{"compound": "SiC", "space_group": "P6₃mc, No. 186", "system": "arsenic on the silicon sublattice at the Si core of a basal 30° Shockley partial, 4H polytype, Burgers vector 1/3⟨1-100⟩, line along ⟨11-20⟩, glide plane (0001), core structure: glide set, with its core atoms paired along the line, one defect per 12.3 Å of line", "method": "r²SCAN", "distance from As to its nearest atom (at the core, charge +1) [Å]": 1.89, "Löwdin charge of As (at the core, charge +1) [e]": 0.83, "distance of its best site from the core's centre (charge +1) [Å]": 0.4, "excess Voronoi volume of its best site in the clean core (charge +1) [%]": 11.1}